When a surface O atom (bonded to 2 H and Hf; donating an H bond to O; 0.2 Å below the adsorbate-free surface's top heavy atom) beside intact adsorbed MoO2Cl2 on hydroxylated monoclinic HfO2(-111), with 2.3 terminal OH, 2.3 bridging OH and 2.3 H2O per nm² (coverage 0.76 per nm²) is calculated with r2SCAN on r2SCAN+rVV10 geometries (remark: a bond of the surface opens), the Bader charge of O (ground state) is -1.34 e and the Bader charge of O (with the core hole, counting its charge) is -0.84 e.
We ran r2SCAN+rVV10 on a capacitor at V = 0 (film: wurtzite Zn0.67Mg0.33O (0001), both electrodes: NiSi2 (111) with Si termination) (8 cation planes thick, ordered alloy with zigzag chains of the rarer cation, fluorite-type NiSi2 strained to fit the film, abrupt single-domain model) (remark: not checked against measurements; carriers spilled into the film in r2SCAN+rVV10, so barriers and fields reflect a pinned band edge, not the interface) and found that its out-of-plane electric field in the film (negative if it opposes the polarization) is 0.0 MV/cm.
We ran DFT (r2SCAN) on an In atom (bonded to 5 O; 3.85 Å from the defect) at an O vacancy holding one H (charge -1; as H on metal; the missing O was bonded to 4 In; nearest metals In at 2.0 Å, In at 2.5 Å, In at 2.5 Å, Ga at 2.7 Å and In at 3.2 Å) in amorphous phase of In-Ga-Zn-O with 10:1:1 cation stoichiometry (remark: such values missed their lab check, which had only other elements; a learned potential made the glass; it may ionize in a larger cell; metals trap two of the electrons, and in HSE06 such forms are almost never as stable as charge +1; includes a lasting rearrangement of the glass) and found that its quadrupole coupling C_Q of ¹¹⁵In is 120 MHz and its field-gradient asymmetry η is 0.75.
When Ca on Ga's site next to Li on Ga's site in β-Ga2O3 [C2/m] (charge 0, spin 1/2, on the Ga site with 4 O at a mean 1.84 Å and the Ga site with 6 O at a mean 2.00 Å, about C1 symmetry) is calculated with hybrid DFT (HSE06), the net spin on all the Ca atoms is 0.00 electrons, the net spin on all the Ga atoms is 0.00 electrons, the net spin on all the Li atoms is 0.00 electrons and the net spin on all the O atoms is 1.00 electrons.
We ran harmonic transition-state theory on optB88-vdW//rev-vdW-DF2 on H loss from cyclo[CH(O)CH2CH2CHCHCH2CH2CH]* to the surface, giving cyclo[C(O)CH2CH2CHCHCH2CH2CH]* + H*, on Pt(111) (remark: the same calculation in rev-vdW-DF2 missed its lab check on barriers; the barrier may be far too high, as the top wasn't joined to the reactant; no saddle, as the path falls straight to the products) and found that its log10 of the forward rate constant in s⁻¹ (200 °C) is 11.1, its log10 of the forward rate constant in s⁻¹ (300 °C) is 11.5, its log10 of the forward rate constant in s⁻¹ (400 °C) is 11.9 and its log10 of the backward rate constant in s⁻¹ (300 °C, per site at unit coverages) is 2.8.
When a beryllium-on-silicon substitution in β-SiC (net spin 2 μB at charge 0 and 1 μB at charge -1) is calculated with DFT (r2SCAN) (remark: the spin is unsure), the mass-weighted displacement ΔQ between the charge states (0/-1) is 0.84 amu^½ Å and the largest displacement of an atom between the charge states (0/-1) is 0.19 Å.
When the reaction AlI* + F* + SiI4(g) → AlI2* + SiFI3(g) at a top Al atom (originally bonded to 5 F) on α-AlF3(11-20) slab (1.39 nm² cell) is calculated with HSE06-D3(BJ)//r2SCAN+rVV10 (remark: not checked against measurements; a state may be metastable), the reaction energy of the ligand's uptake is 0.37 eV.
When B at the Σ13 (320) symmetric tilt grain boundary about [001] in fcc Cu (one solute atom per 0.69 nm²) is calculated with DFT (r2SCAN) (remark: not checked against measurements), the free-surface segregation energy from an interstitial site in bulk Cu (negative if bound) (solute at its most stable site on either fracture surface) is -1.07 eV.
We ran r2SCAN+rVV10 on an isolated V atom adsorbed on the basal plane of single-layer 1T-HfS2 (remark: relaxed in another spin state, of nearly the same energy; may depend on the cell and k-mesh) and found that its distance to the nearest S atom (at its lowest site) is 2.32 Å, its height above the clean surface's outermost atom (at its lowest site) is 0.84 Å, its Bader charge (at its lowest site) is 1.11 e and its magnitude of its Hirshfeld spin moment (at its lowest site) is 2.71 μB.
When an O atom (bonded to H and C; donating an H bond to O) of intact adsorbed acetic acid on fluorinated wurtzite ZnO(10-10), with 11.9 F per nm² (coverage 0.75 per nm²) is calculated with HSE06 ΔSCF on r2SCAN+rVV10 geometries (remark: its lab check passed, but had no case like this; the surface is metastable, as it has a lower form), the core-level O 1s binding energy (from the vacuum level of the adsorbate-free surface, calibrated to one measured line) is 539.49 eV and the core-level O 1s binding-energy shift (relative to the substrate's own line) is 2.24 eV.
We ran PBEsol ΔSCF on r2SCAN+rVV10 geometries on a C atom (in a molecule with no bond to the surface; bonded to 3 H and Si; C-Si 1.87 Å) of intact adsorbed SiMe3(OEt) on Ru(0001) surface with a 1/4 ML p(2×2) oxygen adlayer in hcp hollow sites (coverage 0.99 per nm²) (remark: not checked against measurements) and found that its core-level C 1s binding-energy shift (relative to C bonded to 3 H and Si in gaseous SiMe3(OEt), 1.86 Å from its heavy neighbour, after adding the adsorbate-free surface's work function) is -0.74 eV.
When the reaction H2* + Cl* → HCl* + H* on Si-terminated NiSi2(111) precovered with 9.5 Cl per nm² (1.15 nm² cell) is calculated with harmonic transition-state theory on rev-vdW-DF2 (remark: this method missed its lab check on clean surfaces' barriers; the surface itself rearranges; the barrier may be too high, as the path starts above the reactants' lowest state; the layer rearranges into a higher form than its reference, and a lower one may exist; DFT didn't follow the whole path), the log10 of the forward rate constant in s⁻¹ (200 °C, per site at unit coverages) is -9.3, the log10 of the forward rate constant in s⁻¹ (300 °C, per site at unit coverages) is -5.9, the log10 of the forward rate constant in s⁻¹ (400 °C, per site at unit coverages) is -3.6 and the log10 of the backward rate constant in s⁻¹ (300 °C, per site at unit coverages) is -4.6.
When the reaction Al(iPr-amd)(CH3)2* → Al(CH3)2* + iPr-amd* on Co(0001) (iPr-amd: N,N'-diisopropylacetamidinate) is calculated with r2SCAN+rVV10//rev-vdW-DF2 (remark: this method puts whole depositions too far uphill), the reaction energy (each species adsorbed separately) is -0.26 eV.
We ran DD-r2SCAN on interstitial N in monoclinic ZrO2 [P21/c] (net spin 1 μB at charge +4 and 0 μB at charge +3, in a metastable form at charge +4) (remark: one charge is never the lowest (negative U); such values missed their lab check) and found that its vertical emission energy if radiative (electron capture at charge +4) is 4.25 eV.
We ran harmonic transition-state theory on rev-vdW-DF2 on CNH2* → CNH* + H* on the Al-terminated Ni2Al3(10-11) surface (remark: this method missed its lab check on barriers) and found that its log10 of the forward rate constant in s⁻¹ (200 °C) is -2.3, its log10 of the forward rate constant in s⁻¹ (300 °C) is 0.5, its log10 of the forward rate constant in s⁻¹ (400 °C) is 2.4 and its log10 of the backward rate constant in s⁻¹ (300 °C, per site at unit coverages) is -1.1.
We ran DFT-PBEsol on a sulfur-on-antimony substitution in GaSb (charge +1) (remark: the host's gap nearly or wholly closes in this functional) and found that its stretching force constant between S and Ga (the 4 nearest Ga) is 1.4 eV/Å².
We ran r2SCAN+rVV10//rev-vdW-DF2 on the reaction Ni(CH2CHCH2)(Cp)* → Ni(cyclo[CCHCHCHCH])(CH2CHCH2)* + H* on Ni-terminated δ-Ni2Si(100) (axes b < a < c) precovered with 13.4 Si per nm² (1.05 nm² cell) (remark: the same calculation in rev-vdW-DF2 missed its lab check on clean surfaces' barriers; the surface itself rearranges; DFT didn't follow the whole path) and found that its activation barrier from the adsorbed reactant is 1.11 eV and its energy of the transition state relative to the gas-phase reactant is -1.49 eV.
When P on Si's site next to P on Si's site in Si2N2O [Cmc21] (charge +1, spin 1/2, about C1 symmetry, nucleus: P with 3 N at 1.66 to 1.67 Å, part of the defect and with the most spin) is calculated with PBEsol on HSE06 geometries (remark: this charge is never the stable one), the net spin on the atom (in its Voronoi cell) is 0.435 electrons.
We ran hybrid DFT (HSE06) on an O vacancy near the interface of amorphous Y2O3 on amorphous SiO2 (2.7 Å into the amorphous Y2O3 from interface 1, at a site bonded to 4 Y) (remark: one site in one model) and found that its net spin moment (charge state 0) is 0.00 μB and its shortest distance across the vacancy, Y-Y (charge state 0) is 3.66 Å.
We ran DFT (r2SCAN) on a Ga atom (bonded to 4 O at 1.82 to 1.85 Å) in amorphous ternary oxide containing gallium and zinc in a mole ratio of 1 to 2 (defect-free, quenched sample 4) (remark: such values missed their lab check; a learned potential made the glass) and found that its quadrupole coupling C_Q of ⁷¹Ga is 7.5 MHz and its field-gradient asymmetry η is 0.25.
We ran r2SCAN with HSE06 band edges on a cadmium-on-titanium substitution in cubic SrTiO3 (remark: a further charge may be stable) and found that its highest stable charge is 0.00 e and its lowest stable charge is -2 e.
We ran r2SCAN+rVV10 with HSE06 band edges on an oxygen-on-arsenic substitution in Al2SbAs [#115] (an ordered alloy) (remark: a further charge may be stable; this method missed its lab check) and found that its highest stable charge is 1 e and its lowest stable charge is -1 e.
When the complex formed by an indium substitutional and the iron interstitial in Si (net spin 4 μB at charge +1 and 3 μB at charge 0) is calculated with DD-r2SCAN (remark: from an extrapolated curve; such barriers missed their lab check, and real ones can be far lower), the classical capture barrier from the configuration-coordinate curves (hole capture at charge 0) is 0.01 eV.
When a heterobilayer with HfS2 on top of polar CuInP2Se6 (√3×√3 on 1×1 cells, rotated by 30°, the polar layer strained to fit, the polar layer's dipole towards HfS2, which lies on its side with the Cu) is calculated with optB86b-vdW (remark: not checked against measurements; rough, as the gap is nearly or fully closed), the valence band maximum relative to the vacuum above is -5.414 eV and the conduction band minimum relative to the vacuum above is -5.308 eV.